| formula | space group | case | theory | remark | result |
|---|---|---|---|---|---|
| In2TlRbCl4 | #10 | - | PBEsol0+SOC | - | volume 32 Å³ per atom |
| GaPd6Cr | #123 | Co dopant on a Pd site (CoPd) (next to 4 Cr and 8 Pd), substitution level 1/24 | DFT (PBEsol) | - | lattice constant a 3.843 Å; lattice constant c 7.637 Å; mean distance from the doped site to its 12 nearest neighbours 2.664 Å; change in volume per atom -0.885 % |
| Sn3Zr5C | #193 | neutral Sn on the Zr site (SnZr) (8-fold site), 36-atom simulation cell, with respect to the elemental phases | PET-MAD-S 1.6 (machine-learned potential) | - | defect formation energy 1.5 eV |
| BiScS2 | #1 | neutral H interstitial (H_i), calculated in a cell of 32 atoms | DFT (r2SCAN) | - | theoretical gap between filled and empty levels 0.000 eV |
| AgSn2Bi | P21/m | (100) surface, 7.9 Å film | DFT (r2SCAN) | doubtful: it includes the strain energy of another functional's geometry | surface energy 0.3 J/m² |
| ScNbFeSiGe | Cm | - | HISS+SOC | - | density of states within about 0.4 eV of the Fermi level 0.419 states/eV per atom |
| RuMoNb2 | #225 | Pb dopant on a Mo site (PbMo), substitution level 1/8 | rMS-RPBEl | - | density of states within about 0.4 eV of the Fermi level 0.597 states/eV per atom |
| Fe2MoTi3 | #123 | - | MACE-MPA-0 (machine-learned potential) | - | volume 14 Å³ per atom |